Simulation summary

Ga vacancy near the SiO₂/Al₀.₂₅Ga₀.₇₅N interface, polar faces, 5.8 Å deep in Al₀.₂₅Ga₀.₇₅N, measured from interface 1 (metal-polar (0001) face of Al₀.₂₅Ga₀.₇₅N against SiO₂), 4 N neighbours by HSE06 (remark: one site in one model; the defect moves or rebonds away from this site; not converged with the cell's size; an unsure charge correction; this method missed its lab check) => transition level above valence band of Al0.25Ga0.75N (+4/+3) 0.29 eV, transition level below conduction band of Al0.25Ga0.75N (+4/+3) 3.43 eV, transition level above valence band of amorphous SiO2 (+4/+3) 1.19 eV, transition level below conduction band of amorphous SiO2 (+4/+3) 6.29 eV, transition level above valence band of Al0.25Ga0.75N (+3/+2) 0.86 eV, transition level below conduction band of Al0.25Ga0.75N (+3/+2) 2.86 eV
As_Si point defect near the interface of SiO₂ on Si₃N₄, distance to interface 2 = 1.1 Å, in a-SiO₂, nearest neighbors 1 × N, 3 × O by TASK (remark: one site in one model; shallow levels aren't counted) => stable charge with the Fermi level at the VBM of amorphous Si3N4 1 e, stable charge with the Fermi level at the CBM of amorphous Si3N4 -1 e
α-cristobalite SiO2(101) with 4.9 single silanols per nm², band of the O-H stretch of weakly hydrogen-bonded OH bonded to Si (the lower in wavenumber of 2 such; one mode per cell) at the reacting site after the step Sn-O-H* + HfCl4 → Sn-O-HfCl3* + HCl (earlier: SnCl4 binds at O-H and loses Cl as HCl, then H2O replaces the grafted group's Cl with OH, releasing HCl (three times)), 1.6 nm² cell by rev-vdW-DF2 (remark: the product may have lower forms) => mean length of the stretching bonds 0.979 Å
amorphous In-Zn-O with In:Zn = 1:5, O atom (bonded to 4 Zn; 2.64 Å from the defect) at interstitial H (charge -1; as H on metal; nearest metals Zn at 1.7 Å, Zn at 1.7 Å, Zn at 2.1 Å, Zn at 2.6 Å and In at 3.1 Å) by LAK on r2SCAN geometries (remark: such values missed their lab check; a learned potential made the glass; usually not the lowest form at this charge) => quadrupole coupling C_Q of ¹⁷O -1.26 MHz
beryllium in place of an tantalum atom in amorphous Ta₄N₅, site average by RPBE on r2SCAN geometries (remark: not checked against measurements; a learned potential made the glass; some hops differ from the host atom's; only 1 site gave a value; sites were chosen for an easy hop of the host's atom) => binding energy to a neighbouring Ta vacancy (positive if they attract) 0.08 eV
baddeleyite (ZrO₂), lanthanum incorporated on the zirconium sublattice complexed with yttrium incorporated on the zirconium sublattice, charge -1, spin 1/2, about C1 symmetry, nucleus: La with 7 O at 2.26 to 2.45 Å, part of the defect, 2.31 Å from the atom with the most spin by DD-PBE0 on HSE06 geometries (remark: this charge is never the stable one) => net spin on the atom (in its Voronoi cell) 0.032 electrons
3C-SiC (F-43m), niobium incorporated on the carbon sublattice, growth conditions chosen to minimise the dopant's formation energy, chemical potentials of -1.08 eV (Nb) and -0.33 eV (C) referenced to the elements by r2SCAN with HSE06 band edges (remark: not converged with the cell's size; an unsure finite-size correction; not checked against measurements) => formation energy with Fermi level at valence band top (charge +4) 6.27 eV
germanium dangling bond back-bonded to three oxygen atoms near the interface of GeO₂ with Ge(110), 2.0 Å into the amorphous GeO2 from interface 2, total charge 0, reaction: Ge• + H2 → Ge-H + H by r2SCAN+rVV10 (remark: one path at one site in one model; an end point may not be fully relaxed; the end is hardly a minimum; not checked against measurements) => energy of the final state relative to the neutral dangling bond alone and H2 in the gas 1.04 eV